Simulation summary

At the r2SCAN+D3(BJ)-ATM level, Mo6CuAg (#200) shows a density of states within about 0.2 eV of the Fermi level of 0.781 states/eV per atom.
According to DFT-LDA, Co2NiAl3 (C2/m) (-4.5% biaxial strain in the (001) plane) has a density of states within about 0.2 eV of the Fermi level of 0.456 states/eV per atom, an energy relative to the unstrained cell of 46.42 meV/atom and a mean in-plane stress, positive in tension of -15.02 GPa.
According to PBEsol+D3(BJ), CdPbSTe (#25) (remark: doubtful: it includes the strain energy of another functional's geometry) has a formation energy of -0.34 eV/atom.
At the r2SCAN meta-GGA level, CuCdAlSe3 (#8) (on the lattice of CuCdAlS3) shows a mean distance to the nearest neighbour of 2.317 Å and a mean distance from the Se site to its 4 nearest neighbours of 2.375 Å.